Simulation summary

HSEsol gives AsGeK in P63mc, hexagonal (lattice fixed to that of KGeP) a calculated bandgap of 1.30 eV. r2SCAN+D3(BJ)-ATM gives Ca4SeSF4 in C2/m (remark: doubtful) a hole conductivity effective mass (directional harmonic mean) of 1.038 m_e.